ZnPt2Fe (space group P4/mmm, #123) by r2SCAN meta-GGA -> average DOS within approximately ±0.2 eV of the Fermi level 0.397 states/eV per atom, Fermi-surface average of vF 6.381 10⁵ m/s, spin polarization near the Fermi level -44.40 %, largest local magnetic moment (spin contribution) 3.282 Bohr magnetons
NbPbO3 (space group Pm-3m, #221), fixed PbTiO3 cell by HSE06 hybrid DFT -> average DOS within approximately ±0.2 eV of the Fermi level 0.284 states/eV per atom